Bi2AlFeO6 (space group R3), Sc substituting for Fe, 1 in 4 by DFT-PBEsol (remark: not the ground state) => a-axis length 5.492 angstrom, c-axis length 13.63 angstrom, mean distance between the dopant and its 6 nearest neighbours 2.086 angstrom, lattice volume change on a per-atom basis 1.207 %